Simulation summary

Crystal  Space group  Case  expt.  Functional  Result
MoGeSi  Fdd2  (010) surface, film thickness 8.8 Å  -  r2SCAN+rVV10  density of electronic states g(E) within roughly 0.2 eV on either side of the Fermi level 0.502 states/eV per atom
1T-Li2MnO2  -  (0001) surface, film thickness 5.2 Å  -  PW91  largest local magnetic moment (spin contribution) 4.497 μ_B
ZrN  P63/mmc  (10-10) surface, 11.1 Å film  ZrN (Fm-3m): work function 3.9 eV  GGA-PBE  WF 3.42 eV
In3P2As  Imm2  (100) surface, 8.4 Å film  -  GGA-PBEsol  VBM depth below vacuum 5.13 eV
IrCoCdSi  P4mm  (110) surface, film thickness 4.0 Å  -  r²SCAN  WF 4.63 eV
Ni2MnGa  I4/mmm  (100) surface, film thickness 5.6 Å  -  GGA-PBEsol  mean nearest-neighbour distance 2.440 Å; slab thickness between the outermost nuclei 3.951 Å; minimum nearest-neighbour distance 2.362 Å
C11b Cr2Al  I4/mmm  -  -  LDA  density of electronic states g(E) within roughly 0.4 eV on either side of the Fermi level 0.798 states/eV per atom
Ga2AlAs3  Imm2  (010) surface, film thickness 12.2 Å  -  LDA  calculated bandgap energy 0.91 eV